Calculated properties

[DFT (PBEsol)] Mn3Sb, (111) surface slab, approx. thickness 9 Å, Fe instead of the outermost Mn: density of states within about 0.2 eV of the Fermi level = 0.722 states/eV per atom, spin polarisation near the Fermi level = 1.79 %, largest spin moment on one atom = 2.330 μB
[HSE12] HfPd6Zn5(010) surface (space group Cmmm), 18.1 Å thin film: density of states within about 0.2 eV of the Fermi level = 0.314 states/eV per atom
[DFT-LDA] Sc5SbTe4 (space group I4/m): density of states within about 0.2 eV of the Fermi level = 0.700 states/eV per atom
[AM05] Ti3Pd3Ge2Si(10-10) surface (space group P-62m), 17.0 Å thin film: density of states within about 0.2 eV of the Fermi level = 0.741 states/eV per atom
[r2SCAN meta-GGA] NbV4Mn5(101) surface (space group P4/mmm), 8.5 Å thin film: density of states within about 0.2 eV of the Fermi level = 0.740 states/eV per atom
[r2SCAN meta-GGA] Zr4VCN4(110) surface (space group I4mm), 6.8 Å thin film: density of states within about 0.2 eV of the Fermi level = 0.273 states/eV per atom, spin polarisation near the Fermi level = 11.34 %, largest spin moment on one atom = 1.482 μB
[DFT (PBEsol)] MgScPt, (001) film, about 8 Å thick (on the ordered crystal's own axes): density of states within about 0.2 eV of the Fermi level = 0.697 states/eV per atom
[DFT (PBEsol)] Sc3As2S, (010) surface slab, approx. thickness 8 Å, La instead of the outermost Sc: density of states within about 0.2 eV of the Fermi level = 0.467 states/eV per atom
[r2SCAN meta-GGA] Fe5Pt(11-20) surface (space group R-3m), 5.8 Å thin film (remark: not the ground state): density of states within about 0.2 eV of the Fermi level = 0.750 states/eV per atom, spin polarisation near the Fermi level = -71.23 %, largest spin moment on one atom = 3.292 μB
[r2SCAN meta-GGA] SrYSb(100) surface (space group I4/mmm), 9.5 Å thin film: density of states within about 0.2 eV of the Fermi level = 1.035 states/eV per atom
[HSEsol] Sc2NiAl4Ge2 (space group I4/mmm): density of states within about 0.2 eV of the Fermi level = 0.278 states/eV per atom
[r2SCAN meta-GGA] Zr2AlSi2, (100) surface slab, thickness ≈ 8 Å, indices referred to the ordered cell, Ga substituted for the outermost Al: density of states within about 0.2 eV of the Fermi level = 0.487 states/eV per atom
[BEEF-vdW] Zr3Co2Ga4(110) surface (space group C2/m), 14.9 Å thin film: density of states within about 0.2 eV of the Fermi level = 0.696 states/eV per atom
[r2SCAN+SOC] YZnSn2(100) surface (space group P4/nmm), 4.3 Å thin film: density of states within about 0.2 eV of the Fermi level = 0.716 states/eV per atom
[DFT (PBEsol)] Y2Rh2Zn(010) surface (space group Immm), 5.8 Å thin film (remark: doubtful): density of states within about 0.2 eV of the Fermi level = 0.521 states/eV per atom
[r2SCAN+SOC] Sc3Pd2Al3Si (space group P-62m): density of states within about 0.2 eV of the Fermi level = 0.372 states/eV per atom
[r2SCAN meta-GGA] SmRu2Si2 (space group I4/mmm), (100) surface, 4.2 Å film: density of states within about 0.2 eV of the Fermi level = 1.073 states/eV per atom, spin polarisation near the Fermi level = 43.09 %, largest spin moment on one atom = 5.636 μB
[DFT (PBEsol)] Sr3In4Al2(010) surface (space group C2/m), 7.3 Å thin film: density of states within about 0.2 eV of the Fermi level = 0.747 states/eV per atom
[DFT (PBEsol)] PtZnIn(110) surface (space group F-43m), 10.9 Å thin film (remark: doubtful: the k-mesh, or the interpolation on it, may be too coarse): density of states within about 0.2 eV of the Fermi level = 0.450 states/eV per atom
[HSE06 hybrid DFT] MgNi2Cu3(0001) surface (space group R-3m), 18.8 Å thin film (remark: doubtful): density of states within about 0.2 eV of the Fermi level = 0.449 states/eV per atom
[v2-sregTM] lanthanum platinum bismuthide (space group P6_3mc): density of states within about 0.2 eV of the Fermi level = 0.274 states/eV per atom
[HSEsol] Mn2Hg5(100) surface (space group P4/mbm), 4.9 Å thin film: density of states within about 0.2 eV of the Fermi level = 0.397 states/eV per atom, largest spin moment on one atom = 4.477 μB
[HSE03] tetragonal Heusler FeRh2Sn(100) surface, 8.2 Å thin film: density of states within about 0.2 eV of the Fermi level = 0.453 states/eV per atom, largest spin moment on one atom = 3.665 μB
[PBEsol+SOC] Cu2Ru3O8(100) surface (space group C2/m), 4.7 Å thin film: density of states within about 0.2 eV of the Fermi level = 0.719 states/eV per atom, largest spin moment on one atom = 0.892 μB, largest orbital moment on one atom, in size = 0.027 μB
[HSE06 hybrid DFT] Sc3FeIn3Ge2 (space group P-62m), (10-10) surface, 6.1 Å film: density of states within about 0.2 eV of the Fermi level = 0.239 states/eV per atom, spin polarisation near the Fermi level = -13.89 %, largest spin moment on one atom = 2.796 μB
[r2SCAN meta-GGA] MnFe3Co (space group Imm2), (100) surface, 3.6 Å film: density of states within about 0.2 eV of the Fermi level = 0.663 states/eV per atom, spin polarisation near the Fermi level = -59.36 %, largest spin moment on one atom = 3.876 μB
[optB88-vdW] La2Ni2Ga(100) surface (space group Cmmm), 7.9 Å thin film: density of states within about 0.2 eV of the Fermi level = 0.812 states/eV per atom
[DFT (PBEsol)] Sc6Te2Se(010) surface (space group C2/m), 5.7 Å thin film: density of states within about 0.2 eV of the Fermi level = 1.234 states/eV per atom
[N12] TaRh8(100) surface (space group I4/mmm), 8.1 Å thin film: density of states within about 0.2 eV of the Fermi level = 1.379 states/eV per atom
[r2SCAN+D3(BJ)] PdCu3(0001) surface (space group P6_3/mmc), 8.4 Å thin film (remark: doubtful): density of states within about 0.2 eV of the Fermi level = 0.333 states/eV per atom
[r2SCAN meta-GGA] TaFe(110) surface (space group Pm-3m), 10.7 Å thin film: density of states within about 0.2 eV of the Fermi level = 0.815 states/eV per atom, spin polarisation near the Fermi level = 25.56 %, largest spin moment on one atom = 1.528 μB
[r2SCAN meta-GGA] CuAl2-type iron digermanide: density of states within about 0.2 eV of the Fermi level = 0.392 states/eV per atom, spin polarisation near the Fermi level = -9.73 %, largest spin moment on one atom = 2.009 μB; vs expt.: ordered moment = 1 μB (for Fe, 4.2 K, approximate)